Computed values

formula	symmetry	system	theory	remark	result
CH₂CH₂OH(ads) → CH₂CHOH(ads) + H(ads) on the Ir(111) surface	-	-	optB88-vdW//rev-vdW-DF2	not checked against measurements	ΔEr (each adsorbed species calculated separately) -0.15 eV
MgAl₂O₄ spinel	Fd3̄m	molybdenum substituting for aluminum	DD-RSH-CAM	a charge may not be stable	lower limit of the stable charge states -2 e
RuAl	Pm3̄m	gold substituting for ruthenium, chemical-potential range limited by precipitation of the pure elements or by vacancies forming spontaneously, without other compounds as competing phases	PBEsol on r2SCAN geometries	not checked against measurements	heat of solution of bulk gold at the Ru-rich limit -0.30 eV; heat of solution of bulk gold at the Al-rich limit -1.55 eV
amorphous HfO2 with 6.7 OH per nm²	-	(benzene)(1,3-cyclohexadiene)ruthenium adsorbed, 1.19 nm² cell	transition-state theory on rev-vdW-DF2//r2SCAN+rVV10	not checked against measurements; one patch of a glass that a learned potential made	Arrhenius E_des for intact molecular desorption at 250 °C 0.90 eV; log10 of the first-order rate constant for molecular desorption in s⁻¹ at 150 °C 6.9; log10 of the first-order rate constant for molecular desorption in s⁻¹ at 250 °C 9.0; log10 of the first-order rate constant for molecular desorption in s⁻¹ at 350 °C 10.4; log10 of the first-order rate constant for molecular desorption in s⁻¹ at 450 °C 11.4